r2SCAN+rVV10 predicts that Fd-3m LaRu2(100) on Fm-3m SrO(100) (remark: this method failed a lab check: work of separation) has a W_sep of 1.74 J/m2. dielectric-dependent PBE0 predicts that amorphous TiZrO4 on 4H-SiC (remark: a learned potential made the glass) has a theoretical gate dielectric bandgap of 5.04 eV. r2SCAN+rVV10 predicts that tetragonal BiNi2Sc5 (No. 123) has a formation energy per atom of -0.4 eV/atom. r2SCAN+rVV10 gives P42/mnm MoO2(100) on P63mc AlN(10-10), fit 2 a minimum distance across the interface d_min of 1.77 Å and an interface dipole of 1.60 eV. r2SCAN+rVV10 gives NiO(100) (Fm-3m) deposited on CrN(100) (Fm-3m) a W_sep of 3.30 J/m2, a minimum distance across the interface d_min of 2.07 Å and an interface dipole of -0.457 eV. DFT (r2SCAN) predicts that CoPt on an amorphous SiO2 substrate (remark: a learned potential made the glass) has a Φ_m,eff of 4.82 eV, a work function Φ of the detached electrode of 4.99 eV and an unrelaxed work of separation of 0.586 J/m2. r2SCAN+rVV10 with HSE06 band edges gives Fm-3m NaCl(110) on Fdd2 Au2O3(110) a hole barrier from NaCl into Au2O3 of -1.48 eV and an electron barrier from Au2O3 into NaCl of 2.70 eV. r2SCAN+rVV10 predicts that WN(10-10) (P-6m2) deposited on CaSe(100) (Fm-3m) (remark: this method failed a lab check: work of separation) has a W_sep of 0.635 J/m2. r2SCAN+rVV10 gives Fm-3m ZrC(100) on P63/mmc PdTe(10-11), fit 3 a W_sep of 1.90 J/m2, a minimum distance across the interface d_min of 2.05 Å and a work function difference (ZrC minus PdTe) of -0.825 eV. r2SCAN+rVV10 with HSE06 band edges gives TiN(001) on top of ScPO4(100) a Schottky barrier to the conduction band of 1.14 eV. r2SCAN+rVV10 gives LaPb3(111) (Pm-3m) deposited on K3Sb(0001) (P63/mmc) a minimum distance across the interface d_min of 3.25 Å and an interface dipole of 2.00 eV. r2SCAN+rVV10 gives MgO(100) (Fm-3m) deposited on BaF2(110) (Fm-3m) a W_sep of 0.619 J/m2, a minimum distance across the interface d_min of 2.25 Å and an interface dipole of 1.70 eV. DFT (r2SCAN) predicts that tetragonal Ni3CoFe2Mn3 (No. 99) has a cell volume per atom of 12 Å³/atom. r2SCAN with HSE06 band edges predicts that CaLa on amorphous HfO2 (remark: a learned potential made the glass; doubtful) has a Schottky barrier to the valence band of 4.57 eV. HSE06+SOC predicts that the junction between InGaAs (50% In) and In0.5Al0.25Ga0.25As on InP(001) has an electron barrier from In0.5Ga0.5As into In0.5Al0.25Ga0.25As of 0.227 eV, a hole barrier from In0.5Ga0.5As into In0.5Al0.25Ga0.25As of 0.134 eV, a theoretical E_g(In0.5Ga0.5As) of 0.652 eV and a theoretical E_g(In0.5Al0.25Ga0.25As) of 1.01 eV. r2SCAN+rVV10 with HSE06 band edges predicts that P42/mnm ZnF2(110) on P63mc ZnO(10-10) has a hole barrier from ZnF2 into ZnO of -1.65 eV and an electron barrier from ZnO into ZnF2 of 1.99 eV. DFT (r2SCAN) gives orthorhombic Ga3Zr4Lu2N3 (No. 63) a theoretical band-gap energy of 0.0 eV. a dielectric-dependent hybrid+SOC predicts that the junction between Ca0.5Pb0.5GeO3 and NaSbO3 on LSAT(001) (remark: this method failed a lab check: barrier for electrons) has an electron barrier from Ca0.5Pb0.5GeO3 into NaSbO3 of -0.0682 eV. r2SCAN+rVV10 predicts that Fm-3m Au(111) on F-43m ZnS(110), fit 2 (remark: this method failed a lab check: work of separation) has a W_sep of 0.786 J/m2. r2SCAN+rVV10 predicts that MgS(100) (Fm-3m) deposited on SrWO4(001) (I41/a) has a W_sep of 1.15 J/m2, a minimum distance across the interface d_min of 2.05 Å and an interface dipole of 0.337 eV. r2SCAN+rVV10 gives Fm-3m Pt(100) on P-3m1 Sm2O2S(0001), fit 2 a minimum distance across the interface d_min of 2.14 Å and an interface dipole of 1.91 eV. r2SCAN+rVV10 predicts that ScRh3(110) (Pm-3m) deposited on GaP(110) (F-43m) (remark: this method failed a lab check: work of separation) has a W_sep of 3.47 J/m2. DFT (r2SCAN) gives orthorhombic Zn5Si2O10 (No. 20) a net magnetization of 0.0 μ_B/atom. DFT (r2SCAN) predicts that triclinic TiAl5O9 (No. 2) has a density of 4.09 g cm⁻³, a formation energy with respect to competing phases of 22 meV/atom and a cohesive energy (E_coh) of 6.48 eV/atom. DFT (r2SCAN) predicts that the (105) surface of ZrCo2Si2 (I4/mmm) (no spin) has a workfunction of 4.1 eV. DFT (r2SCAN) gives tetragonal ReLaN2 (No. 123) a density of 10.32 g cm⁻³, a formation energy with respect to competing phases of -18 meV/atom, a cohesive energy (E_coh) of 6.32 eV/atom and a N(E_F) of 0.33 per eV per atom. r2SCAN+rVV10 with HSE06 band edges gives PtSeTe on GaS an electron barrier from GaS into PtSeTe of -0.165 eV. r2SCAN+rVV10 with HSE06 band edges predicts that NaF(100) (Fm-3m) on BaSiO3(001) (P212121) has a hole barrier from NaF into BaSiO3 of -2.06 eV and an electron barrier from BaSiO3 into NaF of 0.318 eV. r2SCAN+rVV10 with HSE06 band edges gives CdSe(10-10) (P63mc) on HgI2(001) (P42/nmc) a hole barrier from CdSe into HgI2 of 0.160 eV and an electron barrier from HgI2 into CdSe of -0.152 eV. DFT (r2SCAN) gives hexagonal OsTa4C3 (No. 194) a cell volume per atom of 12 Å³/atom. r2SCAN+rVV10 gives F-43m CdSe(100) on Pnnm OsP2(101) a W_sep of 1.47 J/m2, a minimum distance across the interface d_min of 2.27 Å and an interface dipole of 0.977 eV. r2SCAN+rVV10 with HSE06 band edges gives P4/nmm BiOBr(001) on Pnma BiCuS2(001) a hole barrier from BiOBr into BiCuS2 of -1.83 eV and an electron barrier from BiCuS2 into BiOBr of -0.239 eV.